r2SCAN+rVV10 gives a (10-13) slab of GeAt2 (space group P-3m1) a γ_surf of 0.2 J m⁻².